Computed values

Task: estimate the r2SCAN+rVV10 result for rhombohedral Y$_{2}$AgSe [R$\bar{3}$m].
Answer: average partial charge on yttrium by Bader partitioning 1.70 e, average partial charge on silver by Bader partitioning -1.80 e and average partial charge on selenium by Bader partitioning -1.59 e

Q: What does r2SCAN+rVV10 give for Na2HfBr6 [P-31m]?
A: The Hf–Br nearest-neighbor distance is 2.62 Å and the Na–Br nearest-neighbor distance is 2.91 Å.

Q: What does r2SCAN with spin–orbit coupling give for monoclinic Cs$_{2}$TaF$_{7}$ [C2/c]?
A: The valence-band spin splitting is 0.00 meV, the VB spin-splitting coefficient α is 0.00 eV Å, the spin splitting Δ$_{CB}$ is 0.00 meV and the spin-splitting strength α in the conduction band is 0.00 eV Å.

Q: What does DFT-r2SCAN give for monoclinic LaAg$_{3}$Si$_{2}$ [C2/m]?
A: The optical reflectivity R at 450 nm is 49 %, the optical reflectivity R at 550 nm is 46 %, the optical reflectivity R at 633 nm is 46 % and the optical reflectivity R at 650 nm is 46 %.

Task: estimate the DFT-r2SCAN result for orthorhombic TiPt$_{3}$ [Pmmn].
Answer: real part ε$_{1}$ of the complex permittivity for 633 nm light 15 and dielectric loss factor ε″ at 633 nm wavelength 30

Q: What does DFT-HSE06 give for monoclinic C$_{7}$H$_{2}$AgI$_{3}$O$_{2}$ [P2$_{1}$/c]?
A: The calculated E$_{g}$ (direct) is 3.40 eV, the calculated energy gap including spin-orbit interaction is 3.33 eV and the calculated minimum direct band gap with spin-orbit coupling is 3.33 eV.

Q: What does DFT-r2SCAN give for cubic TiCu$_{4}$Sn [F$\bar{4}$3m]?
A: The DOS at E$_{F}$ with SOC is 0.37 per eV per atom.

Task: estimate the DFT-r2SCAN result for Ti3CSb [Cmcm].
Answer: number of electrons in occupied 5p states per Sb atom 3.7 and occupied Sb 5p band centre relative to E$_{F}$ -3.95 eV